| Crystal | Functional | Remark | Atomic adsorption energy with respect to the isolated atom (negative means binding) [eV] |
|---|---|---|---|
| single Co adatom on Ru(0001) covered by one pseudomorphic Ag layer | r2SCAN+rVV10 | this method missed its lab check on metal adatoms; the added element's arrangement is assumed | -2.703 |
| single adatom of Mo on Cu(111) with one quarter of its top-layer sites taken by Ge | RPBE | the same calculation in r2SCAN+rVV10 missed its lab check on metal adatoms; the added element's arrangement is assumed | -1.874 |